Calculated properties

Ir in Fm-3m, cubic, point defect Br_i, under 1 bar each of HBr and H2, if no compound forms by PBEsol on rescaled r2SCAN geometries (remark: not checked against measurements; the small cell strains the interstitial, raising its energy) => base-10 logarithm of the solid solubility of bromine at 100 °C in atoms per matrix atom -161.5, base-10 logarithm of the solid solubility of bromine at 400 °C in atoms per matrix atom -92.1, base-10 logarithm of the solid solubility of bromine at 800 °C in atoms per matrix atom -59.8
Ru in P63/mmc, hexagonal, Br bound to a monovacancy, vacancies in equilibrium, under 1 bar of Br2, if no compound forms by r2SCAN+rVV10 on rescaled r2SCAN geometries (remark: not checked against measurements) => base-10 logarithm of the solid solubility of bromine at 100 °C in atoms per matrix atom -56.9, base-10 logarithm of the solid solubility of bromine at 400 °C in atoms per matrix atom -33.2, base-10 logarithm of the solid solubility of bromine at 800 °C in atoms per matrix atom -22.1
CuAl2 in I4/mcm, tetragonal, point defect Br_i, under 1 bar of Br2, if no compound forms by DFT-r2SCAN (remark: not checked against measurements; the small cell strains the interstitial, raising its energy) => base-10 logarithm of the solid solubility of bromine at 100 °C in atoms per matrix atom -39.9, base-10 logarithm of the solid solubility of bromine at 400 °C in atoms per matrix atom -24.4, base-10 logarithm of the solid solubility of bromine at 800 °C in atoms per matrix atom -17.1
Rh in Fm-3m, cubic, point defect Br_i, under 1 bar each of HBr and H2, if no compound forms by r2SCAN+rVV10 on rescaled r2SCAN geometries (remark: not checked against measurements; the small cell strains the interstitial, raising its energy) => base-10 logarithm of the solid solubility of bromine at 100 °C in atoms per matrix atom -108.9, base-10 logarithm of the solid solubility of bromine at 400 °C in atoms per matrix atom -63.0, base-10 logarithm of the solid solubility of bromine at 800 °C in atoms per matrix atom -41.6